protolytic elimination of CH₃CHCH₂ from Co(CH₂CHCH₂)(CO)₃ + CH₃OH to form Co(CH₃O)(CO)₃ in the gas phase by PBE0-D3(BJ)//ωB97X-D3(BJ) (remark: the same calculation in ωB97M-V missed its lab check on transition metals' reaction enthalpies) → ΔH_rxn at 298 K 38.0 kJ mol⁻¹
amorphous SiO₂ surface with an OH density of 4.1 nm⁻², reaction O-H* + Hf(OtBu)4 → O-Hf(OtBu)3* + tBuOH (Hf(OtBu)4 = tetrakis(tert-butoxo)hafnium) at a full inhibitor layer of bis(dimethylamino)dimethylsilane (bound by SiMe2(NMe2)2 + H* → SiC4H12N* + C2H7N; 2.1 per nm²), at a gas pressure of 10 Pa, in a 1.45 nm² simulation cell by transition-state theory on HSE06-D3(BJ)//r2SCAN+rVV10 (remark: not checked against measurements; one patch of a glass that a learned potential made; the slab has a lower form; with estimated vibrations) → log10(k_−1/s⁻¹) for the reverse step at 250 °C 6.2, decadic logarithm of the reaction probability per incident molecule at 250 °C -19.0
bare α-Al2O3(0001), surface Al atom (bonded to 3 O, and to N of the adsorbate; 0.3 Å above the adsorbate-free surface's top heavy atom) beside intact adsorbed SiH2(NHtBu)2, coverage 0.73 per nm² by PBEsol ΔSCF on r2SCAN+rVV10 geometries (remark: its lab check passed, but had no case like this; partly dissociated, with a bond stretched by over 18%; its calibration, in a metal, may not carry over; a bond of the surface opens) → Al 2p3/2 XPS binding energy referred to the vacuum level of the surface before adsorption and calibrated to a single measured peak 77.77 eV
elemental ruthenium (P6₃/mmc, hexagonal), unsupported 1.07-nm-thick nanosheet with (0001) faces, made, 5 layers of atoms, upper face decorated with ordered chlorine adatoms (7.9 nm⁻²), J ∥ [112̄0], T = 300 K by RPBE on rescaled r2SCAN geometries (remark: not checked against measurements; the adsorbed atoms are so close that they probably repel and overlap) → ballistic electrical conductance per unit transverse length 18.7 G₀/nm, specific ballistic conductance G_b/A 1.35 ×10¹⁵ S/m², (G_bal/A)/(G_bal/A)_bulk 0.940, fraction of bulk conductivity at the same constant scattering time 0.660, ballistic conductance normalised by that of the bare film for the same transport direction 0.776
gaseous Fe(C4H6), name: (butadiene)iron by ωB97X-D3(BJ) → net Hirshfeld charge on the Fe atom 0.30 e, Hirshfeld charge on the butadiene ligand -0.30 e, Hirshfeld atomic spin population of iron 3.74, Hirshfeld spin population on the butadiene ligand 0.26
gas-phase dissociation Ti(vinyl)4 → Ti(vinyl)3 + C2H3 by r2SCAN-D4//ωB97X-D3(BJ) (remark: not checked against measurements) → bond dissociation energy at 0 K 2.55 eV
the reaction C2H5* → CH3CH* + H* on Al/Sc-terminated Al3Sc(111) by r2SCAN+rVV10//rev-vdW-DF2 (remark: not checked against measurements) → reaction energy with each species adsorbed separately -0.41 eV
the gas-phase ion-pair formation e⁻ + SiH2(vinyl) → SiH2⁻ + C2H3⁺ + e⁻ by B2GP-PLYP-D3(BJ)//ωB97X-D3(BJ) (remark: not checked against measurements) → thermochemical threshold at 0 K 10.80 eV
amorphous silicon oxycarbide with 9% C and no H (modelled as Si42C10O64), reaction Si-C + HF → Si-F + H-C of one molecule with one Si-C bond, at one 1.98 Å bond picked for a low product, with the attacked Si bonded to 3 O and 1 C, and the leaving C to 4 Si at angles of 108°, 108° and 120° to the bond, before the molecule comes by r2SCAN+rVV10 (remark: the glass is a bond-switching model) → atoms-in-molecules (AIM) charge on the Si undergoing attack 3.09 e, atoms-in-molecules (AIM) net charge of the leaving carbon -2.77 e
Si(110) covered with hydrogen except at the reacting site, band of the bend of H bonded to Ge and Si (mixed with the bend of SiH bonded to three Si; the lower in wavenumber of 2 such; one mode per cell) at the reacting site after the step GeH3* → GeH* + H2(g) (at two bonded surface atoms (Si-GeH3 and Si-H)), 1.3 nm² surface cell by rev-vdW-DF2 (remark: not checked against measurements; the product may have lower forms) → surface-normal component of the infrared intensity per cell 0.5 km/mol
clean a-InGaZnO₄ slab, surface Ga atom (bonded to 3 O, and to C of the adsorbate; 1.0 Å below the adsorbate-free surface's top heavy atom) beside reacted AlEt3 (split into C4H10Al (on O) and C2H5 (on Ga)), adsorbed at a surface density of 0.86 × 10¹⁴ per cm² by HSE06 ΔSCF on r2SCAN+rVV10 geometries (remark: its lab check passed, but had no case like this; one small patch, and a learned potential made the glass; other products may be lower) → Ga 2p3/2 chemical shift referenced to the substrate's own Ga 2p3/2 line 0.04 eV
polar Pca2₁ ZrO₂ containing Bi on 18.8% of cation sites together with compensating O-site vacancies on 4.69% of O sites, unstressed, one Zr₂₆Bi₆O₆₁ SQS, uniform polarization inversion, SA-type oxygen displacement across the cation planes, Pbcm structure on the path by HSE06 on r2SCAN+rVV10 geometries (remark: not checked against measurements; a more distorted form of the stress-free polar phase is lower) → ferroelectric switching barrier 179.4 meV per formula unit